Computed values

LuIrSn [P-62m], (10-10) slab, 12.9 Å thick layer; r2SCAN+SOC (remark: doubtful: it includes the strain energy of another functional's geometry); surface energy per unit area 1.56 J/m2
ordered Cd1.5Zn6.5AuSe6Te3 [Cm], intermediate pair configuration; r2SCAN+rVV10+SOC (remark: doubtful: it includes the strain energy of another functional's geometry); E_int of the pair (< 0 for attraction) -0.176 eV
rock-salt SnSe [Fm-3m], (001) surface, 14.9 Å film; DFT-PBEsol; surface energy per unit area 0.26 J/m2
Fe4PtNi, film, in (110) orientation,, thickness ≈ 8 Å, indices referred to the ordered cell; HSEsol; density of states within about 0.2 eV of the Fermi energy 0.373 states/eV per atom; spin polarization P close to the Fermi level -53.06 %; maximum site-projected spin moment 3.385 Bohr magnetons